Compound  Symmetry  Theory  Remark  E$_{form}$ [eV atom⁻¹]
HfTi2TaN4  P3m1  r2SCAN+D3(BJ)  -  -1.7
Mn2SnF6  P-31m  hybrid DFT (HSE06)  -  -2.7
Ge$_{2}$PdPt$_{5}$Si  Amm2  DFT (r2SCAN)  -  -0.5
ordered In$_{0.6}$Al$_{0.4}$As  C2/m  DFT (r2SCAN)  -  -0.2
Al4GaN3As2  P1  DFT (LDA)  doubtful: it includes the strain energy of another functional's geometry  -0.8
Sr4Te3  R-3m  mBEEF  doubtful: it includes the strain energy of another functional's geometry  -1.6
CoFe$_{6}$MnNi$_{2}$Pd$_{2}$  Pm  DFT (LDA)  doubtful: it includes the strain energy of another functional's geometry  0.1
LiO$_{6}$RuSr$_{2}$  I4/m  DFT (r2SCAN)  -  -2.1
Ba$_{4}$F$_{10}$Sn  I4/m  DFT (r2SCAN)  -  -3.8
BaBiAgSSe2  Cmcm  DFT (r2SCAN)  -  -1.1
BaMg5Ga2  Immm  hybrid DFT (HSE06)  doubtful: it includes the strain energy of another functional's geometry  -0.2
InPSr  P4/nmm  PET-OMat-S (machine-learned potential)  -  -0.7
Cl$_{3}$Rb  R$\bar{3}$m  hybrid DFT (HSE06)  -  -1.0
Hf$_{2}$S$_{3}$Se$_{3}$Ti  R3  r2SCAN+D3(BJ)  -  -1.6
BaCaMg4Au6  I4/mmm  PET-OMat-S (machine-learned potential)  -  -0.6
Ga$_{2}$Ge$_{3}$SnY$_{4}$  Cm  DFT (r2SCAN)  -  -0.8